We ran r2SCAN+U on Mn16O31 in Cm and found that its K0 is 114 GPa. We ran r2SCAN+U on lithium iron(III) oxide (LiFeO2) in P4/mmm and found that its largest site-resolved magnetic moment is 3.85 μB, its saturation magnetic polarisation Js is 0.00 T and its energetic preference for ferromagnetism over the lowest-lying alternative ordering is -252.2 meV per magnetic atom. Experiment gives LiFeO2 (tetragonal, I41/amd) an ordered moment of 4.5 μB (for Fe, 77 K). We ran r2SCANh on AgPS in I-4 and found that its mean atomic volume is 24.6 Å³ per atom. When ordered Ga0.5Al0.5Te in Cm is calculated with r2SCAN+rVV10, the formation enthalpy is -0.43 eV per atom. We ran r²SCAN on EuAuGe in R32 and found that its shear modulus G is 38 GPa and its Young modulus is 96 GPa. We ran HSE06 on K4MgP2 in R-3m and found that its theoretical direct band gap is 1.28 eV. We ran PBEsol+U+V (U and V by linear response) on Li4AgFeCl8 in C2/m (element: Fe) and found that its largest magnetic moment on any atom calculated with PBEsol+U+V is 3.96 μB. When LiSr2AlO4 in Cmc21 is calculated with HSE06, the theoretical E_gap is 4.75 eV.